DFT results

Compound	Space group	Case	Theory	Result
Au₂Ti₅N₄	R-3m, rhombohedral	(0001) face	r²SCAN	surface formation energy 1.00 J/m2
Sr2Sc5In3O2	I4/mmm	-	r²SCAN	volume per atom 22.4 Å³/atom
Pd₂Bi	P6₃/mmc, hexagonal	-	r2SCAN+rVV10	formation energy per atom -0.22 eV atom⁻¹
Rb₃Ca₂Cl₇	I4/mmm, tetragonal	element: Cl	r2SCAN+rVV10	principal EFG component Vzz at Cl 2.80 10²¹ V/m²; Cl quadrupolar asymmetry parameter ηQ 0.00; magnitude of the quadrupole coupling constant (QCC) of ³⁵Cl 5.54 MHz; pure quadrupole resonance frequency of ³⁵Cl 2.77 MHz
Sr₄Mg₂RuO₄	I4/mmm, tetragonal	-	r2SCAN+rVV10	modulus of elasticity in shear 55 GPa; E-modulus 138 GPa
MoRe2Al	Fm-3m	(111) surface	r²SCAN	surface formation energy 3.07 J/m2
double perovskite Ba₂CaOsO₆	-	-	GGA-PBEsol	net magnetic moment μ 0.00 Bohr magnetons per atom
OsTeS	P2₁3, cubic	-	r2SCAN+rVV10	volume per atom 18.4 Å³/atom